Calculated properties

At the r2SCAN level, Tb3Ru2Ge3 in Cmcm shows an intraband plasma frequency of 2.14 eV, a vF,rms of 2.91 ×10⁵ m/s, a λ × ρ0 of 33.6 ×10⁻¹⁶ Ω m², a lowest free-carrier plasma energy of 1.74 eV, a maximum plasma frequency of 2.69 eV and an electrical resistivity times electron mean free path (ρ·λ) for transport along the best axis of 22.9 ×10⁻¹⁶ Ω m².

According to r2SCAN, Nb5Rh in Cmmm has an intraband plasma frequency of 5.34 eV, a vF,rms of 5.44 ×10⁵ m/s, a λ × ρ0 of 10.2 ×10⁻¹⁶ Ω m², a lowest free-carrier plasma energy of 4.42 eV, a maximum plasma frequency of 5.98 eV and an electrical resistivity times electron mean free path (ρ·λ) for transport along the best axis of 8.23 ×10⁻¹⁶ Ω m².

At the r2SCAN level, Ca3Au3Zn2 in Cmcm shows an intraband plasma frequency of 3.87 eV, a vF,rms of 5.45 ×10⁵ m/s, a λ × ρ0 of 19.6 ×10⁻¹⁶ Ω m², a lowest free-carrier plasma energy of 2.97 eV, a maximum plasma frequency of 4.54 eV and an electrical resistivity times electron mean free path (ρ·λ) for transport along the best axis of 14.5 ×10⁻¹⁶ Ω m².

At the r2SCAN level, Mg2Au8Sb in C2/m shows an intraband plasma frequency of 5.36 eV, a vF,rms of 8.23 ×10⁵ m/s, a λ × ρ0 of 15.0 ×10⁻¹⁶ Ω m², a lowest free-carrier plasma energy of 5.13 eV, a maximum plasma frequency of 5.54 eV and an electrical resistivity times electron mean free path (ρ·λ) for transport along the best axis of 14.5 ×10⁻¹⁶ Ω m².

According to r2SCAN, Sr2Ga3Si in P-6m2 has an intraband plasma frequency of 3.52 eV, a vF,rms of 5.66 ×10⁵ m/s, a λ × ρ0 of 23.7 ×10⁻¹⁶ Ω m², a lowest free-carrier plasma energy of 1.59 eV, a maximum plasma frequency of 4.16 eV and an electrical resistivity times electron mean free path (ρ·λ) for transport along the best axis of 17.3 ×10⁻¹⁶ Ω m².

At the r2SCAN level, BaAg5 in F-43m shows an intraband plasma frequency of 3.91 eV, a vF,rms of 4.44 ×10⁵ m/s and a λ × ρ0 of 18.2 ×10⁻¹⁶ Ω m².

At the r2SCAN level, Au4ZnIn in P21/m shows an intraband plasma frequency of 6.73 eV, a vF,rms of 10.0 ×10⁵ m/s, a λ × ρ0 of 11.6 ×10⁻¹⁶ Ω m², a lowest free-carrier plasma energy of 6.49 eV, a maximum plasma frequency of 7.19 eV and an electrical resistivity times electron mean free path (ρ·λ) for transport along the best axis of 10.6 ×10⁻¹⁶ Ω m².

According to r2SCAN, CaNi4Ga6 in P-6m2 has an intraband plasma frequency of 5.01 eV, a vF,rms of 6.45 ×10⁵ m/s, a λ × ρ0 of 13.8 ×10⁻¹⁶ Ω m², a lowest free-carrier plasma energy of 3.59 eV, a maximum plasma frequency of 7.03 eV and an electrical resistivity times electron mean free path (ρ·λ) for transport along the best axis of 7.46 ×10⁻¹⁶ Ω m².

At the r2SCAN level, Zr6WGa2 in P-62m shows an intraband plasma frequency of 2.85 eV, a vF,rms of 3.33 ×10⁵ m/s, a λ × ρ0 of 20.6 ×10⁻¹⁶ Ω m², a lowest free-carrier plasma energy of 2.34 eV, a maximum plasma frequency of 3.67 eV and an electrical resistivity times electron mean free path (ρ·λ) for transport along the best axis of 12.3 ×10⁻¹⁶ Ω m².

According to r2SCAN, Sc3NiIr in Pmmn has an intraband plasma frequency of 3.20 eV, a vF,rms of 2.70 ×10⁵ m/s, a λ × ρ0 of 14.1 ×10⁻¹⁶ Ω m², a lowest free-carrier plasma energy of 2.59 eV, a maximum plasma frequency of 3.71 eV and an electrical resistivity times electron mean free path (ρ·λ) for transport along the best axis of 11.6 ×10⁻¹⁶ Ω m².

At the r2SCAN level, NiPd5Ga2 in Pbam shows an intraband plasma frequency of 3.45 eV, a vF,rms of 3.73 ×10⁵ m/s, a λ × ρ0 of 18.5 ×10⁻¹⁶ Ω m², a lowest free-carrier plasma energy of 3.28 eV, a maximum plasma frequency of 3.70 eV and an electrical resistivity times electron mean free path (ρ·λ) for transport along the best axis of 17.9 ×10⁻¹⁶ Ω m².

At the r2SCAN level, V3Fe4Zn in R-3m shows an intraband plasma frequency of 3.15 eV, a vF,rms of 2.43 ×10⁵ m/s, a λ × ρ0 of 13.6 ×10⁻¹⁶ Ω m², a lowest free-carrier plasma energy of 3.11 eV, a maximum plasma frequency of 3.17 eV and an electrical resistivity times electron mean free path (ρ·λ) for transport along the best axis of 13.1 ×10⁻¹⁶ Ω m².

According to r2SCAN, Mg3Ni6Si2 in Im-3m has an intraband plasma frequency of 4.02 eV, a vF,rms of 4.22 ×10⁵ m/s and a λ × ρ0 of 14.0 ×10⁻¹⁶ Ω m².

According to r²SCAN+rVV10, Co2Se in Cmcm has an intraband plasma frequency of 3.75 eV, a vF,rms of 3.38 ×10⁵ m/s, a λ × ρ0 of 13.6 ×10⁻¹⁶ Ω m², a lowest free-carrier plasma energy of 2.17 eV, a maximum plasma frequency of 4.44 eV and an electrical resistivity times electron mean free path (ρ·λ) for transport along the best axis of 9.22 ×10⁻¹⁶ Ω m².

At the r2SCAN level, LaPtCu4 in P-6m2 shows an intraband plasma frequency of 4.29 eV, a vF,rms of 5.30 ×10⁵ m/s, a λ × ρ0 of 15.1 ×10⁻¹⁶ Ω m², a lowest free-carrier plasma energy of 3.48 eV, a maximum plasma frequency of 5.58 eV and an electrical resistivity times electron mean free path (ρ·λ) for transport along the best axis of 9.84 ×10⁻¹⁶ Ω m².

According to r2SCAN, Hf3Mo3As2P in P-62m has an intraband plasma frequency of 2.52 eV, a vF,rms of 3.37 ×10⁵ m/s, a λ × ρ0 of 28.3 ×10⁻¹⁶ Ω m², a lowest free-carrier plasma energy of 1.90 eV, a maximum plasma frequency of 3.44 eV and an electrical resistivity times electron mean free path (ρ·λ) for transport along the best axis of 15.7 ×10⁻¹⁶ Ω m².

According to r2SCAN, Ca8Rh2Cu in Cm has an intraband plasma frequency of 2.24 eV, a vF,rms of 3.23 ×10⁵ m/s, a λ × ρ0 of 33.8 ×10⁻¹⁶ Ω m², a lowest free-carrier plasma energy of 2.02 eV, a maximum plasma frequency of 2.51 eV and an electrical resistivity times electron mean free path (ρ·λ) for transport along the best axis of 26.8 ×10⁻¹⁶ Ω m².

According to r2SCAN, La2Pd4CuAl3 in P-4m2 has an intraband plasma frequency of 4.39 eV, a vF,rms of 4.91 ×10⁵ m/s, a λ × ρ0 of 13.0 ×10⁻¹⁶ Ω m², a lowest free-carrier plasma energy of 3.03 eV, a maximum plasma frequency of 4.93 eV and an electrical resistivity times electron mean free path (ρ·λ) for transport along the best axis of 10.1 ×10⁻¹⁶ Ω m².

According to r2SCAN, ZrPt9Zn2 in P4/mmm has an intraband plasma frequency of 4.49 eV, a vF,rms of 4.11 ×10⁵ m/s, a λ × ρ0 of 10.8 ×10⁻¹⁶ Ω m², a lowest free-carrier plasma energy of 3.34 eV, a maximum plasma frequency of 4.97 eV and an electrical resistivity times electron mean free path (ρ·λ) for transport along the best axis of 8.82 ×10⁻¹⁶ Ω m².

At the r2SCAN level, VMo2Ge in P42/mmc shows an intraband plasma frequency of 3.86 eV, a vF,rms of 4.09 ×10⁵ m/s, a λ × ρ0 of 14.8 ×10⁻¹⁶ Ω m², a lowest free-carrier plasma energy of 3.71 eV, a maximum plasma frequency of 4.14 eV and an electrical resistivity times electron mean free path (ρ·λ) for transport along the best axis of 12.0 ×10⁻¹⁶ Ω m².

According to r2SCAN, Y2RuPt in P4/mmm has an intraband plasma frequency of 4.83 eV, a vF,rms of 7.22 ×10⁵ m/s, a λ × ρ0 of 15.8 ×10⁻¹⁶ Ω m², a lowest free-carrier plasma energy of 4.55 eV, a maximum plasma frequency of 5.36 eV and an electrical resistivity times electron mean free path (ρ·λ) for transport along the best axis of 14.2 ×10⁻¹⁶ Ω m².

According to r²SCAN+rVV10, BaAgSn2Se6 in C2/c has an intraband plasma frequency of 0.96 eV, a vF,rms of 1.87 ×10⁵ m/s, a λ × ρ0 of 106 ×10⁻¹⁶ Ω m², a lowest free-carrier plasma energy of 0.81 eV, a maximum plasma frequency of 1.14 eV and an electrical resistivity times electron mean free path (ρ·λ) for transport along the best axis of 76.6 ×10⁻¹⁶ Ω m².

At the r2SCAN level, Ti2MnCu in Fm-3m shows an intraband plasma frequency of 4.26 eV, a vF,rms of 3.27 ×10⁵ m/s and a λ × ρ0 of 9.10 ×10⁻¹⁶ Ω m².

According to r2SCAN, ScPd6Au in P4/mmm has an intraband plasma frequency of 4.72 eV, a vF,rms of 3.94 ×10⁵ m/s, a λ × ρ0 of 10.7 ×10⁻¹⁶ Ω m², a lowest free-carrier plasma energy of 4.35 eV, a maximum plasma frequency of 4.89 eV and an electrical resistivity times electron mean free path (ρ·λ) for transport along the best axis of 10.2 ×10⁻¹⁶ Ω m².

At the r2SCAN level, YRu2RhB2 in Cmmm shows an intraband plasma frequency of 4.22 eV, a vF,rms of 4.15 ×10⁵ m/s, a λ × ρ0 of 12.4 ×10⁻¹⁶ Ω m², a lowest free-carrier plasma energy of 3.44 eV, a maximum plasma frequency of 5.34 eV and an electrical resistivity times electron mean free path (ρ·λ) for transport along the best axis of 8.24 ×10⁻¹⁶ Ω m².

At the r2SCAN level, Pd6Bi2P in Fm-3m shows an intraband plasma frequency of 4.34 eV, a vF,rms of 6.97 ×10⁵ m/s and a λ × ρ0 of 19.3 ×10⁻¹⁶ Ω m².

At the r2SCAN level, CuZn2 in Cmcm shows an intraband plasma frequency of 8.98 eV, a vF,rms of 13.1 ×10⁵ m/s, a λ × ρ0 of 8.12 ×10⁻¹⁶ Ω m², a lowest free-carrier plasma energy of 8.75 eV, a maximum plasma frequency of 9.14 eV and an electrical resistivity times electron mean free path (ρ·λ) for transport along the best axis of 7.79 ×10⁻¹⁶ Ω m².

According to r2SCAN, Ba2AgZn5 in Cmcm has an intraband plasma frequency of 2.90 eV, a vF,rms of 3.79 ×10⁵ m/s, a λ × ρ0 of 24.4 ×10⁻¹⁶ Ω m², a lowest free-carrier plasma energy of 2.37 eV, a maximum plasma frequency of 3.43 eV and an electrical resistivity times electron mean free path (ρ·λ) for transport along the best axis of 18.1 ×10⁻¹⁶ Ω m².

At the r2SCAN level, ScHf3Zr3 in P63/m shows an intraband plasma frequency of 2.93 eV, a vF,rms of 3.54 ×10⁵ m/s, a λ × ρ0 of 21.5 ×10⁻¹⁶ Ω m², a lowest free-carrier plasma energy of 2.77 eV, a maximum plasma frequency of 3.23 eV and an electrical resistivity times electron mean free path (ρ·λ) for transport along the best axis of 17.4 ×10⁻¹⁶ Ω m².

At the r2SCAN level, TbPdSb2 in P4/nmm shows an intraband plasma frequency of 4.50 eV, a vF,rms of 5.79 ×10⁵ m/s, a λ × ρ0 of 15.4 ×10⁻¹⁶ Ω m², a lowest free-carrier plasma energy of 2.92 eV, a maximum plasma frequency of 5.11 eV and an electrical resistivity times electron mean free path (ρ·λ) for transport along the best axis of 12.1 ×10⁻¹⁶ Ω m².

According to r2SCAN, Y2C2Se in C2/c has an intraband plasma frequency of 1.95 eV, a vF,rms of 3.17 ×10⁵ m/s, a λ × ρ0 of 45.5 ×10⁻¹⁶ Ω m², a lowest free-carrier plasma energy of 1.06 eV, a maximum plasma frequency of 2.49 eV and an electrical resistivity times electron mean free path (ρ·λ) for transport along the best axis of 31.0 ×10⁻¹⁶ Ω m².

According to r2SCAN, Ca3LaCo8P8 in P4/mmm has an intraband plasma frequency of 3.74 eV, a vF,rms of 3.89 ×10⁵ m/s, a λ × ρ0 of 14.9 ×10⁻¹⁶ Ω m², a lowest free-carrier plasma energy of 3.41 eV, a maximum plasma frequency of 3.90 eV and an electrical resistivity times electron mean free path (ρ·λ) for transport along the best axis of 13.6 ×10⁻¹⁶ Ω m².